Computed values

With r2SCAN+rVV10, we obtain for the band of the torsion of CH3 bonded to Si (one mode per cell) at the reacting site after the step SiMe3(NMe2) → SiMe3* + NMe2* on adsorbate-free GaN(10-10) (supercell cross-section 1.0 nm²) (remark: not checked against measurements; the product may have lower forms) an IR intensity per cell with the field normal to the surface of 0.0 km/mol.